## rearranged form of bare monoclinic HfO2(001), recoil ejection of O from the surface, 1.06 nm² slab at 0 K, outermost O with 2 bonds to substrate Hf, launched at 10.43 eV along the outward normal, single run
r²SCAN molecular dynamics results
force pulling the O back (at 68.89 fs): 0.28 eV/Å

## clean NiO(100) surface, recoil ejection of O from the surface, 1.38 nm² slab at 0 K, outermost O with 5 bonds to substrate Ni, launched at 7.579 eV along the outward normal, single run
r²SCAN molecular dynamics results
force pulling the O back (at 67.01 fs): 0.49 eV/Å
force pulling the O back (at 88.01 fs): 0.25 eV/Å

## bare amorphous InGaZnO4, recoil ejection of O from the surface, kick along the outward normal to the O atom, which has 1 O-In and 1 O-Ga bonds to the surface and is outermost, 1.16 nm² cell at 0 K, one trajectory after a recoil of 6.035 eV
r²SCAN molecular dynamics results
remark: a learned potential made the glass
force pulling the O back (at 6.61 fs): 4.90 eV/Å
force pulling the O back (at 15.31 fs): 4.67 eV/Å
force pulling the O back (at 27.83 fs): 1.21 eV/Å
force pulling the O back (at 44.16 fs): 0.60 eV/Å
force pulling the O back (at 62.16 fs): 0.26 eV/Å

## α-cristobalite SiO2(101) with 4.9 F per nm², recoil ejection of O from the surface, kick 50° from the outward normal at a random open azimuth to the O atom, which has 2 O-Si bonds to the surface and lies 1.42 Å below the highest atom, 1.63 nm² cell at 0 K, one trajectory after a recoil of 14.05 eV
r²SCAN molecular dynamics results
force pulling the O back (at 136.83 fs): 0.00 eV/Å
force pulling the O back (at 163.83 fs): 0.01 eV/Å